Calculated properties

| Compound | Symmetry | System | Method | Remark | Result |
|---|---|---|---|---|---|
| ZrAg2In | Fm-3m | (110) surface, 7.1 Å film | DFT-HSE06 | doubtful: it includes the strain energy of another functional's geometry | E_surf 1.25 J/m^2 |
| ScGaAlN3 | Cmc2_1, orthorhombic | neutral missing scandium atom, 24-atom host supercell, chemical potentials taken from the elemental phases | DFT-PBEsol | - | formation enthalpy 9.24 eV |